Calculations on C on B's site next to a vacancy of B in h-BN in P63/mmc (at the measured lattice, charge -2, C1 symmetry) with RPBE yield a d_min(C–N) at the defect of 1.286 Å. Calculations on a C atom (in C12H29N3Ta; bonded to N and 3 C) of reacted Ta(NtBu)(NEt2)3 (split into C12H29N3Ta (on Si) and C4H10N (on Si)) on adsorbate-free Si(100) with buckled Si-Si dimers in a p(2×2) arrangement (coverage 0.42 × 10¹⁴ cm⁻²) with r2SCAN+rVV10 (remark: other products may be lower) yield a C-N bond distance of 1.49 Å, a lower end of the C–C bond-length range of 1.52 Å, a maximum bond distance r_max(C–C) of 1.53 Å and a z − z(top heavy atom of the adsorbate-free surface) of 2.1 Å.